Calculations on NaCl-type AlN with In substituting 33.3% of the cations (fully relaxed, single Al$_{32}$In$_{16}$N$_{48}$ SQS) with HSE06 on r²SCAN+rVV10 geometries (remark: this method missed its lab check) yield a calculated band gap (counting any defect levels) of 3.79 eV.